Calculated properties

compound  space group  system  method  adsorption energy of HCOO by HSE06 [eV]
SrAgSn3  I4mm, tetragonal  (1 1 2) slab  the study of adsorption in HSE06 (starting from r2SCAN+rVV10's structures)  -1.70